amorphous gallium zinc oxide with an atomic Ga:Zn ratio of 5:1, O atom (bonded to 3 Ga at 1.85 to 2.06 Å) (the lower in coupling of 2 such), sample 6, generated by quenching, no defect introduced; r²SCAN (remark: such values missed their lab check; a learned potential made the glass); nuclear quadrupole coupling constant C_Q of ¹⁷O: 4.52 MHz; EFG asymmetry parameter η: 0.21
amorphous gallium zinc oxide with an atomic Ga:Zn ratio of 2:1, O atom (bonded to 3 Ga and 1 Zn; 2.62 Å from the defect) (the lower in coupling of 2 such) at an O vacancy holding two H (charge 0; as two H on metals; the missing O was bonded to 2 Ga and 1 Zn; nearest metals Ga at 1.7 Å, Ga at 1.9 Å, Zn at 2.0 Å, Zn at 3.0 Å and Ga at 3.1 Å); r²SCAN (remark: such values missed their lab check; a learned potential made the glass); nuclear quadrupole coupling constant C_Q of ¹⁷O: -3.23 MHz; EFG asymmetry parameter η: 0.56